{"formula": "Sr24WSi7O8", "sg": "Pm", "xc": "r2SCAN+rVV10", "incompressibility [GPa]": 51}
{"formula": "BiLu2O2", "sg": "I4/mmm", "xc": "r2SCAN+rVV10", "incompressibility [GPa]": 84}
{"formula": "Nb4LaS8", "sg": "P63/mmc", "xc": "r2SCAN meta-GGA", "incompressibility [GPa]": 72}
{"formula": "Cs11InNb4Te4S12", "sg": "P1", "xc": "r2SCAN+rVV10", "incompressibility [GPa]": 15}
{"formula": "MnCoNiGe", "sg": "F-43m", "xc": "r2SCAN meta-GGA", "incompressibility [GPa]": 177}
{"formula": "LiGa2SbSe2", "sg": "P63mc", "xc": "r2SCAN+rVV10", "incompressibility [GPa]": 45}
{"formula": "LaPbS", "sg": "Pmmn", "xc": "r2SCAN+rVV10", "incompressibility [GPa]": 62}
{"formula": "SnMgAgNaO4", "sg": "P21/c", "xc": "r2SCAN+rVV10", "incompressibility [GPa]": 118}